crystal & case & functional & remark & result \\
\hline
the reaction Ni(CH3CH(CH3)NC(CH2)NCH(CH3)CH3)(iPr-amd)* → Ni(iPr-amd)* + CH3CH(CH3)NC(CH2)NCH(CH3)CH3* on Si-terminated NiSi2(111) & iPr-amd: N,N'-diisopropylacetamidinate & harmonic transition-state theory on optB88-vdW//rev-vdW-DF2 & the same calculation in rev-vdW-DF2 missed its lab check on barriers; close to its periodic image, so may depend on the cell's size & log10 of the forward rate constant in s⁻¹ at 200 °C 11.0; log10 of the forward rate constant in s⁻¹ at 300 °C 11.3; log10 of the forward rate constant in s⁻¹ at 400 °C 11.5; log10 of the reverse rate constant in s⁻¹ at 300 °C, per site at unit coverages -0.3 \\
CH$_2$CH* + O* → CH$_2$C* + OH* step on the (321) surface of Mo & - & harmonic transition-state theory on rev-vdW-DF2 & this method missed its lab check on barriers & log10 of the forward rate constant in s⁻¹ at 200 °C, per site at unit coverages 1.8; log10 of the forward rate constant in s⁻¹ at 300 °C, per site at unit coverages 3.8; log10 of the forward rate constant in s⁻¹ at 400 °C, per site at unit coverages 5.3; log10 of the reverse rate constant in s⁻¹ at 300 °C, per site at unit coverages 5.8 \\
reaction Ru(EtCp)(dmpd)* + H* → Ru(EtCp)* + Hdmpd* on Ru(10-11) & Hdmpd: 2,4-dimethyl-1,3-pentadiene, dmpd: 2,4-dimethylpentadienyl & harmonic transition-state theory on optB88-vdW//rev-vdW-DF2 & the same calculation in rev-vdW-DF2 missed its lab check on barriers; the path may rise further; only an estimate, as no saddle converged & log10 of the forward rate constant in s⁻¹ at 200 °C, per site at unit coverages 3.5; log10 of the forward rate constant in s⁻¹ at 300 °C, per site at unit coverages 5.1; log10 of the forward rate constant in s⁻¹ at 400 °C, per site at unit coverages 6.2; log10 of the reverse rate constant in s⁻¹ at 300 °C, per site at unit coverages -19.8 \\
the reaction IrF6* → IrF5* + F* on Ir(111) precovered with 11.6 Al per nm² & 1.03 nm² cell & harmonic transition-state theory on r2SCAN+rVV10//rev-vdW-DF2 & the same calculation in rev-vdW-DF2 missed its lab check on clean surfaces' barriers; the surface itself rearranges; an adsorbed state may be short-lived; it may split as it lands; the search may have missed a lower arrangement of the layer; no saddle was found on the path; may be too fast, as any rise to the separated fragments isn't counted; further bonds break past the saddle & log10 of the forward rate constant in s⁻¹ at 200 °C 13.0; log10 of the forward rate constant in s⁻¹ at 300 °C 13.1; log10 of the forward rate constant in s⁻¹ at 400 °C 13.1 \\
the reaction ZnCl2* → ZnCl* + Cl* on Co(0001) & - & harmonic transition-state theory on rev-vdW-DF2 & this method missed its lab check on barriers; the saddle is mainly another motion than the bond's breaking; further bonds break past the saddle & log10 of the forward rate constant in s⁻¹ at 200 °C 12.1; log10 of the forward rate constant in s⁻¹ at 300 °C 12.2; log10 of the forward rate constant in s⁻¹ at 400 °C 12.2; log10 of the reverse rate constant in s⁻¹ at 300 °C, per site at unit coverages 6.6; log10 of the probability of reaction per surface impingement from the gas at 300 °C 0.0 \\
reaction Pt(CH3)3(Cp)* + H* → Pt(CH3)2(Cp)* + CH4* on Si-terminated PtSi(011) (axes b < a < c) & - & harmonic transition-state theory on r2SCAN+rVV10//rev-vdW-DF2 & the same calculation in rev-vdW-DF2 missed its lab check on barriers & log10 of the forward rate constant in s⁻¹ at 200 °C, per site at unit coverages 0.9; log10 of the forward rate constant in s⁻¹ at 300 °C, per site at unit coverages 2.9; log10 of the forward rate constant in s⁻¹ at 400 °C, per site at unit coverages 4.3; log10 of the reverse rate constant in s⁻¹ at 300 °C, per site at unit coverages -15.1 \\
the reaction SiH3SiH* → SiH3* + SiH* on Si-terminated C49-TiSi2(021) (axes a < c < b) & - & harmonic transition-state theory on optB88-vdW//rev-vdW-DF2 & the same calculation in rev-vdW-DF2 missed its lab check on barriers & log10 of the forward rate constant in s⁻¹ at 200 °C 8.2; log10 of the forward rate constant in s⁻¹ at 300 °C 9.1; log10 of the forward rate constant in s⁻¹ at 400 °C 9.8; log10 of the reverse rate constant in s⁻¹ at 300 °C, per site at unit coverages 2.8 \\
elementary step CH$_2$* → CH* + H* at the Al/Sc-terminated (111) surface of Al$_3$Sc & - & harmonic transition-state theory on optB88-vdW//rev-vdW-DF2 & the same calculation in rev-vdW-DF2 missed its lab check on barriers & log10 of the forward rate constant in s⁻¹ at 200 °C 1.0; log10 of the forward rate constant in s⁻¹ at 300 °C 3.2; log10 of the forward rate constant in s⁻¹ at 400 °C 4.7; log10 of the reverse rate constant in s⁻¹ at 300 °C, per site at unit coverages 5.4 \\
the reaction W(CH3)Br* → W(CH3)* + Br* on W(110) & - & harmonic transition-state theory on RPBE//rev-vdW-DF2 & - & log10 of the forward rate constant in s⁻¹ at 200 °C 6.6; log10 of the forward rate constant in s⁻¹ at 300 °C 7.7; log10 of the forward rate constant in s⁻¹ at 400 °C 8.4; log10 of the reverse rate constant in s⁻¹ at 300 °C, per site at unit coverages 7.5 \\
CHCCHCHCHC(ads) → CHCCH(ads) + CHCHC(ads) on IrSi(011) with Si termination, axes b < a < c & - & harmonic transition-state theory on r2SCAN+rVV10//rev-vdW-DF2 & the same calculation in rev-vdW-DF2 missed its lab check on barriers & log10 of the forward rate constant in s⁻¹ at 200 °C -3.2; log10 of the forward rate constant in s⁻¹ at 300 °C -0.3; log10 of the forward rate constant in s⁻¹ at 400 °C 1.6; log10 of the reverse rate constant in s⁻¹ at 300 °C, per site at unit coverages 1.9 \\
reaction RhCp(CO)2* + H* → Rh(CO)2* + CpH* on Si-terminated MnP-type RhSi(011) (axes b < a < c) & - & harmonic transition-state theory on r2SCAN+rVV10//rev-vdW-DF2 & the same calculation in rev-vdW-DF2 missed its lab check on barriers; the path may rise further; a lower path, on which other bonds change too, may exist; only an estimate, as no saddle converged & log10 of the forward rate constant in s⁻¹ at 200 °C, per site at unit coverages 1.6; log10 of the forward rate constant in s⁻¹ at 300 °C, per site at unit coverages 3.4; log10 of the forward rate constant in s⁻¹ at 400 °C, per site at unit coverages 4.8; log10 of the reverse rate constant in s⁻¹ at 300 °C, per site at unit coverages -8.4 \\
elementary step MoOCl$_4$* + * → MoOCl$_3$* + Cl* on Mo$_3$Si(110) with Si termination & - & harmonic transition-state theory on optB88-vdW//rev-vdW-DF2 & the same calculation in rev-vdW-DF2 missed its lab check on barriers & log10 of the forward rate constant in s⁻¹ at 200 °C 12.0; log10 of the forward rate constant in s⁻¹ at 300 °C 12.1; log10 of the forward rate constant in s⁻¹ at 400 °C 12.2; log10 of the reverse rate constant in s⁻¹ at 300 °C, per site at unit coverages 8.5; log10 of the probability of reaction per surface impingement from the gas at 300 °C 0.0 \\